Simulation summary

| Compound | Space group | Theory | Bulk modulus B$_0$ [GPa] |
|---|---|---|---|
| BaPtP$_2$O$_7$ | C2/c | r2SCAN+rVV10 | 37 |